formula  system  method  remark  Q$_{Bader}$ of Hf (ground state) [e]  Bader charge of Hf with the core hole (hole charge included) [e]
clean m-HfO$_{2}$($\bar{1}$11)  surface Hf atom (bonded to 6 O, and to F of the adsorbate; 1.1 Å below the adsorbate-free surface's top heavy atom) beside intact adsorbed hexafluoroacetylacetone (enol), coverage 0.76 per nm²  r2SCAN on r2SCAN+rVV10 geometries  at best metastable, as a reacted form is lower  2.64  2.77